Calculated properties

Compound & Symmetry & System & Theory & Remark & Result \\
\hline
hydroxylated (1̄11) face of monoclinic-phase ZrO₂ bearing 4.5 bridging OH groups per square nanometer & - & C atom (bonded to 3 H and O; one of 3 alike) of intact adsorbed Si(nPr)(OMe)3, adsorbed at a surface density of 0.75 × 10¹⁴ per cm² & PBEsol ΔSCF on r2SCAN+rVV10 geometries & not checked against measurements; a bond of the surface opens & core-level C 1s binding-energy shift (relative to C bonded to 3 H and O in gaseous Si(nPr)(OMe)3, a mean over 3 such atoms) -0.52 eV \\
gas-phase dissociative electron attachment e⁻ + Ti(SiMe3)(OMe)3 → Ti(SiMe3)(OMe)2⁻ + OCH3 & - & - & r2SCAN-D4//ωB97X-D3(BJ) & not checked against measurements & thermochemical threshold Eth(0 K) 3.84 eV \\
an In vacancy near the interface of Al2O3 on In0.5Ga0.5As(110) & - & 2.6 Å into the In0.5Ga0.5As from interface 2, the lower (110) face of In0.5Ga0.5As against Al2O3, at a site bonded to 4 As & TASK & one site in one model; one charge is only metastable; includes a wider rearrangement of the stack; the carrier is trapped on other atoms nearby; the defect moves or rebonds away from this site; not converged with the cell's size; an unsure charge correction; the same calculation in HSE06 missed its lab check & thermodynamic charge-state transition energy (-1/-2) from the valence band top of In₀.₅Ga₀.₅As 1.06 eV \\
Au(111) (clean surface) & - & surface Au atom (bonded to 9 Au, and to Si of the adsorbate; 0.2 Å above the adsorbate-free surface's top heavy atom) beside the adsorbed product of the step SiMe3(NMe2) → SiMe3* + NMe2*, adsorbed at a surface density of 0.86 × 10¹⁴ per cm² & PBEsol ΔSCF on r2SCAN+rVV10 geometries & its lab check passed, but had no case like this; the real surface's full reconstruction is left out; the product may have lower forms & Au 4f7/2 binding energy (referenced to the Fermi level, calibrated to one measured line) 84.17 eV; Au 4f7/2 binding energy shift relative to the substrate peak 0.23 eV \\
wet-etch step in which HF in water breaks the Si-N bond of the SiCN cluster model SiF₃-NHCH₃ & - & explicit solvation by 3 further H2O, 1 mol dm⁻³ etchant, associative mechanism as an alternative to the lowest route found & DLPNO-CCSD(T)/CBS//B3LYP-D4 plus ωB97M-V/SMD solvation & this method missed its lab check; rough, as a constrained structure stands in for a saddle; ωB97M-V's Si-N barriers are far below those from measured etch rates & activation free energy at 25 °C (largest rise from the reactants or any earlier minimum) 83.7 kJ mol⁻¹ \\
clean Ge(001)-2×1 & - & reaction NH3(g) → NH2* + H* (dissociative adsorption; NH2 goes to the Ge atom and H to the Sn atom) at neighbouring atoms of two dimers in one row (bare Ge and bare Sn), 2.56 nm² cell & rev-vdW-DF2//r2SCAN+rVV10 & r2SCAN+rVV10 missed its lab check on barriers & ΔE‡ (from the adsorbed state) 1.48 eV; ETS − E(separated reactants) 0.49 eV; Ea,rev 0.59 eV \\
added Ni atom in a-MgAl₂O₄ & - & EF halfway between the valence and conduction band edges & HSE06 on r2SCAN geometries & not checked against measurements; a learned potential made the glass & thermodynamically stable charge state 1 e \\
hydroxylated anatase TiO₂ (001) facet with 4.7 singly coordinated OH groups per nm² & - & Cl atom (bonded to Ti, and to Ti of the surface; accepting an H bond from O; one of 2 alike) of intact adsorbed TiCl4, adsorbed at a surface density of 0.78 × 10¹⁴ per cm² & r2SCAN+rVV10 & the real surface's full reconstruction is left out; a bond of the surface opens & interatomic distance between bonded Cl and Ti atoms 2.36 Å; adsorbate–surface Cl–Ti bond length 2.62 Å; H-to-acceptor distance in the hydrogen bond received from oxygen 2.51 Å; z coordinate relative to the highest non-hydrogen atom of the slab without adsorbate 0.9 Å \\
TiC & Fm3̄m & added Mg atom, on a C site, having kicked out the C atom & r²SCAN & - & partial charge on magnesium from Bader analysis 1.23 e; Mg magnetic moment 0 Bohr magnetons; trace of the relaxation volume tensor 19.1 Å^3; shortest Mg-C interatomic distance 2.12 Å; shortest Mg-Ti interatomic distance 2.34 Å \\
Ir(111), with a quarter layer of O in fcc hollows (2×2) & - & C atom (bonded to H and C, and to 2 Ir of the surface) of intact adsorbed C2H2, coverage 0.98 per nm² & RPBE ΔSCF on r2SCAN+rVV10 geometries & a bond of the surface opens & C 1s binding energy (referenced to the Fermi level, calibrated to one measured line) 283.46 eV \\
transition state for diffusion of Si into the Al-terminated γ-TiAl(110) surface & - & indices of the four-atom cell, 1.5 Si atoms/nm², between its most stable site on the surface and that up to 2.15 Å deep & rev-vdW-DF2 & a whole plane shifted sideways, so it may depend on the slab's size; the saddle leads to a state with a displaced host atom & vertical position of Si above the clean surface's outermost atoms -2.12 Å; minimum Si–Al interatomic distance 2.32 Å; minimum Si–Ti interatomic distance 2.37 Å; net charge on silicon (Bader partitioning) -2.19 e \\
extra In atom in densified amorphous SiO₂ & - & net charge +2, mean of per-cell minimum-energy sites & r²SCAN & this method missed its lab check; the glass is a bond-switching model & nearest-neighbour distance from In 2.33 Å \\
polar orthorhombic (Pca21) HfO2 with N on 3.12% of the anion sites and compensating vacancies on 1.56% of the O sites & - & (111) film at +2% biaxial strain, Hf32O61N2 cell, uniform polarization reversal with oxygen crossing the cation planes, through Pbcm & r²SCAN & the same calculation in r2SCAN+rVV10 missed its lab check; real films switch at far lower fields & Ec,int from the path's maximum slope, forward direction 22.1 MV/cm; Ec,int from the path's maximum slope, backward direction 18.6 MV/cm \\
amorphous oxide of In and Ga in the atomic ratio 3:1 & - & O atom (bonded to 3 In; 2.56 Å from the defect) at interstitial H (charge -1; as H on metal; nearest metals In at 1.8 Å, In at 1.9 Å, Ga at 2.8 Å, In at 3.1 Å and In at 3.4 Å) & HSE06 on r2SCAN geometries & such values missed their lab check; a learned potential made the glass; usually not the lowest form at this charge & oxygen-17 quadrupolar coupling C_Q 3.40 MHz \\
interstitial oxygen in amorphous indium zinc oxide (In:Zn = 1:5) & - & averaged over sites & DD-PBE0 + transition-state theory with r2SCAN prefactors & a learned potential made the glass; not checked against measurements; it may sooner change its charge at most sites; a lower hop is often missed & log₁₀(k/s⁻¹) for the lowest-barrier hop of the excess oxide ion, q = -2, 100 °C -2.6; log₁₀(k/s⁻¹) for the lowest-barrier hop of the excess oxide ion, q = -2, 250 °C 1.9; log₁₀(k/s⁻¹) for the lowest-barrier hop of the excess oxide ion, q = -2, 400 °C 4.3 \\
inward diffusion of F at the Ni-terminated δ-Ni₂Si(100) surface & - & b < a < c setting, 1.9 F/nm², from the most stable surface site to the most stable site within 2.15 Å of the surface & RPBE on rescaled rev-vdW-DF2 geometries & not checked against measurements; the saddle leads to a state with a displaced host atom & zero-point-exclusive overall barrier height 3.84 eV \\
Si₀.₅Ge₀.₅(100)-(2×1) with the dangling bond of every dimer atom saturated by one Cl & - & surface Si atom (bonded to Cl, 2 Si and Ge; 3.4 Å below the adsorbate-free surface's top heavy atom) beside intact adsorbed RuO4, adsorbed at a surface density of 0.82 × 10¹⁴ per cm² & HSE06 ΔSCF on r2SCAN+rVV10 geometries & its lab check passed, but had no case like this; one random arrangement of the alloy; at best metastable, as a reacted form is lower; a bond of the surface opens & Si 2p3/2 core-level binding energy (CLBE, from the surface's pre-adsorption vacuum level, aligned to one measured peak) 106.24 eV; Si 2p3/2 binding energy shift relative to the substrate peak 0.81 eV \\
bixbyite In₂O₃ & - & Os(In), charge +3, spin 1, on the In site with 6 O at a mean 2.19 Å, about C2 symmetry, nucleus: O with 1 Os at 1.85 Å and 3 In at 2.38 to 2.44 Å, 1.85 Å from the atom with the most spin, mean of 2 alike & r2SCAN on HSE06 geometries & in a test radical the isotropic part was over 25% off the all-electron value & ¹⁷O A_iso -8.22 MHz; A_dip(¹⁷O) (A∥ = A_iso + 2A_dip) -8.51 MHz \\
LiF(100) surface & - & ligand transfer F* + Hacac → acac* + HF, which hands acac to a top Li atom (originally bonded to 5 F), 1.18 nm² surface cell & r2SCAN+rVV10 & this method missed its lab check on barriers; a higher saddle may lie on the way; a lower path may exist; other bonds change too; the barrier may be largely the molecule's release from another site; the saddle may be that of another motion & reverse activation barrier relative to the adsorbed products 0.25 eV \\
amorphous Al2O3 on amorphous In3GaZn2O8 & - & O atom (bonded to 2 Al at 1.75 to 1.77 Å and 1 Ga at 2.17 Å; 4.9 Å from the defect's centre; 1.8 Å into the amorphous Al2O3 from the interface) at an O vacancy (charge 0; 2.8 Å into the amorphous In3GaZn2O8 from the interface) in a stack & r2SCAN ΔSCF on HSE06 geometries & atoms' shifts narrowly missed their lab check; one small model of the interface; includes a wider rearrangement of the stack & core-level shift (CLS) of O 1s from its mean binding energy inside the pristine (defect-free) amorphous Al₂O₃ -0.12 eV \\
the reaction AlH(N(CH3)2)* → AlH* + N(CH3)2* on Al/Ru-terminated RuAl(110) & - & - & rev-vdW-DF2 & this method puts whole depositions too far uphill & ΔEr (each adsorbed species calculated separately) 0.70 eV \\
α-quartz SiO₂ & P3₂21 & Bi(Si), charge 0, spin 1/2, about C1 symmetry, nucleus: O with 1 Si at 1.60 Å and 1 Bi at 2.02 Å, 3.15 Å from the atom with the most spin & PBEsol on HSE06 geometries & - & ¹⁷O A_iso -50.7 MHz; A_dip(¹⁷O) (A∥ = A_iso + 2A_dip) -11.4 MHz; ¹⁷O quadrupole coupling constant -5.83 MHz; atomic spin population (Voronoi partitioning) 0.069 electrons \\
aqueous speciation reaction [Zr(OH)₄(H₂O)₂] + C₈H₆O₄ = [Zr(C₈H₄O₄)(OH)₂(H₂O)₃] + H₂O & - & ligand, in any protonation state: phthalate & ωB97M-V/SMD//B3LYP-D4 with no outer waters & not checked against measurements, and ωB97M-V/SMD's mean absolute error on binding constants is 9.3 log units & log Keq at 25 °C 7.9; standard Gibbs free energy of reaction at 25 °C -45.3 kJ mol⁻¹ \\
gaseous BF3(py) & - & name: trifluoro(pyridine)boron & binary-encounter-Bethe (BEB) theory on Hartree-Fock orbitals with an ωB97M-V threshold & this method missed its lab check & maximum total EI cross section 14.5 Å² \\